Crystal & System & Functional & Remark & Isotropic hyperfine parameter a(⁶⁹Ga) [MHz] & Dipolar hyperfine coupling T(⁶⁹Ga) (A∥ = A$_{iso}$ + 2T) [MHz] \\
\hline
hexagonal GaN & F$_\text{N}$–v$_\text{Ga}$, charge +1, spin 1, about Cs symmetry, nucleus: Ga with 4 N at 1.88 to 1.99 Å, 3.29 Å from the atom with the most spin, mean of 2 alike & HSE06 & the ground state is unsure; the isotropic part lacks core polarization & -10.0 & 0.26 \\